Calculated properties

compound & symmetry & method & result \\
\hline
Ga4 Ru5 Sc1 & #123 & r2SCAN meta-GGA & mean Sc Bader volume 9.6 Å^3; mean Ru Bader volume 17.3 Å^3; mean Ga Bader volume 11.2 Å^3 \\
Au6 Mn3 Pd2 & #12 & r2SCAN meta-GGA & mean Mn Bader volume 10.9 Å^3; mean Pd Bader volume 15.9 Å^3; mean Au Bader volume 20.8 Å^3 \\
Cl6 Na1 Pu1 & #225 & r2SCAN+U & mean Na Bader volume 9.7 Å^3; mean Pu Bader volume 16.6 Å^3; mean Cl Bader volume 34.7 Å^3 \\
ScGa3Al2 & Cmmm & r2SCAN meta-GGA & mean Sc Bader volume 11.5 Å^3; mean Ga Bader volume 20.1 Å^3; mean Al Bader volume 14.5 Å^3 \\
Ag2 Cl6 In1 K1 & #146 & r2SCAN+rVV10 & mean K Bader volume 20.5 Å^3; mean Ag Bader volume 20.0 Å^3; mean In Bader volume 13.7 Å^3; mean Cl Bader volume 29.9 Å^3 \\
Al1 Hf1 Ir1 V1 & #216 & r2SCAN meta-GGA & mean Hf Bader volume 13.1 Å^3; mean V Bader volume 12.7 Å^3; mean Ir Bader volume 29.2 Å^3; mean Al Bader volume 8.4 Å^3 \\
gehlenite (Ca2Al2SiO7) & - & r2SCAN meta-GGA & mean Ca Bader volume 12.3 Å^3; mean Al Bader volume 3.5 Å^3; mean Si Bader volume 2.7 Å^3; mean O Bader volume 16.3 Å^3 \\
O1 S1 Sr1 Zn1 & #186 & r2SCAN meta-GGA & mean Sr Bader volume 17.8 Å^3; mean Zn Bader volume 13.1 Å^3; mean O Bader volume 17.4 Å^3; mean S Bader volume 28.3 Å^3 \\
Rh1 Sb2 & #58 & r2SCAN meta-GGA & mean Rh Bader volume 19.0 Å^3; mean Sb Bader volume 23.9 Å^3 \\
Al1 Cu1 La1 & #14 & r2SCAN meta-GGA & mean La Bader volume 24.0 Å^3; mean Cu Bader volume 23.8 Å^3; mean Al Bader volume 18.2 Å^3 \\
Au4 K2 Mg1 S4 & #72 & r2SCAN meta-GGA & mean K Bader volume 21.7 Å^3; mean Mg Bader volume 6.1 Å^3; mean Au Bader volume 27.6 Å^3; mean S Bader volume 27.7 Å^3 \\
Cs3 Fe1 O3 & #14 & r2SCAN+U & mean Cs Bader volume 34.1 Å^3; mean Fe Bader volume 10.3 Å^3; mean O Bader volume 18.2 Å^3 \\